According to r2SCAN meta-GGA, AlCo3WHf2Ge2 (space group Pm) (on the lattice of Ti2WCo3AlGe2) has a calculated VBM–CBM gap of 0.0 eV.
At the SCAN level, BeCdMg4S6 (space group P2/m) shows a directional harmonic mean hole mass ⟨1/m_h*⟩⁻¹ of 0.689 m0.
According to r2SCAN meta-GGA, NbTi2SiGe5 (space group C2) (at 8 GPa) has a longest center-to-vertex distance in the Ge coordination polyhedron of 2.848 Å and a volume strain ε_V of -5.011 %.
At the HSE06 hybrid DFT level, Sc4SiSe3 (space group Cmmm) shows an electronic DOS in a window of about ±0.2 eV centered on the Fermi energy of 0.309 states/eV per atom, a polycrystalline shear modulus in the Voigt-Reuss-Hill approximation of 54.79 GPa, a modulus of elasticity (Hill average) of 135.2 GPa, a Poisson's ratio from the Hill-averaged bulk and shear moduli of 0.234, a polycrystalline longitudinal sound velocity of 5.894 km/s and a transverse elastic wave velocity in the polycrystal of 3.473 km/s.